pyrochlore Y2Ti2O7 was studied in DD-r2SCANH with spin-orbit coupling, where its excess of the least direct gap over the band gap by DD-r2SCANH equals 0.00 eV.

Within r2SCAN, ZrTa5C5H (Cm) (spin polarization neglected) is found to have a formation energy of -0.71 eV per atom.

Mo3NiB3 (Cmcm) was studied in r2SCAN, where its volume equals 10.2 Å³ per atom.

Nd5Sb4Te (I4/m) was studied in r2SCAN+rVV10 (remark: 4f moments left out), where its magnetic moment equals 0.00 μB per atom.